We ran PBE+D3 on a 2D form of InTe (2L, θ = 180°, Te atop Te) and found that its calculated band gap E_g is 1.21 eV. When Mn3Fe3SnGe (space group No. 187) (SL with (m, n) = (1, 1)) is calculated with PBEsol, the calculated band gap E_g is 0.00 eV. We ran PBE on Li2CuSb (space group No. 216) and found that its calculated band gap E_g is 0.46 eV. When a 2D form of InS (2L, θ = 0°, S-over-hollow registry) is calculated with HSE06, the calculated band gap E_g is 2.22 eV. We ran LDA on a 2D form of GeSc2Se2Te2 (2L, θ = 180°, Se atop Te) and found that its calculated band gap E_g is 0.00 eV. We ran B3PW91 on cubic GaP and found that its calculated band gap E_g is 2.70 eV. When it is measured, the band gap is 2.3 eV (zinc-blende, indirect). We ran PW91 on Pd2GeSi (space group Pmc21) and found that its calculated band gap E_g is 0.00 eV. When Cd2MgZnSeTe3 (space group No. 25) (SL with (m, n) = (2, 2)) is calculated with HSE06@PBE, the calculated band gap E_g is 1.58 eV. When Ta2PSbS2 (space group Cm) is calculated with MS2, the calculated band gap E_g is 0.00 eV. When a 2D form of GeSSe (2L, θ = 180°, Se atop Se) is calculated with HSE03, the calculated band gap E_g is 0.46 eV. When SiGeTeS3 (space group No. 1) (SL with (m, n) = (1, 1)) is calculated with GLLB-SC, the calculated band gap E_g is 2.59 eV. We ran r²SCAN on Sn (space group P63/mmc) and found that its calculated band gap E_g is 0.00 eV. Experiment gives Sn (α (gray tin), Fd-3m) a band gap of 0.0 eV (zero-gap). When Nb3Hg (space group No. 223) is calculated with LDA, the calculated band gap E_g is 0.00 eV. When Zn3Cd3S2Se2Te2 (space group Pc) (2 + 2 superlattice) is calculated with HSE06, the calculated band gap E_g is 1.57 eV. When Hg2Zn2TeSSe2 (space group No. 160) (SL with (m, n) = (1, 1)) is calculated with HSE06, the calculated band gap E_g is 0.00 eV. When Zn2SeS (space group No. 156) (SL with (m, n) = (2, 2)) is calculated with WC, the calculated band gap E_g is 1.17 eV.